DFT results

We ran HSE06+rVV10 on r²SCAN+rVV10 geometries on single Ru atom on free-standing monolayer 1H-MoS2 with a single Mo vacancy (remark: the same calculation in r2SCAN+rVV10 missed its lab check) and found that its maximum binding energy over all sites, relative to the free atom (positive = bound) is 11.50 eV, its penetration transition-state energy vs. free atom is -5.54 eV, its relative energy of the deepest site (zero: adatom on pristine sheet) is -9.01 eV and its ETS for penetration vs. adatom on the pristine sheet is -3.05 eV.